We ran Stillinger-Weber (force field) on Cd4ZnS5 in Cm and found that its volume is 24 Å³/atom.
We ran DFT-PBEsol on neutral Sn_Si (next to 4 Sn) in Sn3Ge4Si3 in R3m (30-atom supercell) and found that its mean outward shift of the defect site's first shell of neighbours is 0.163 Å and its largest shift of a host atom is 0.167 Å.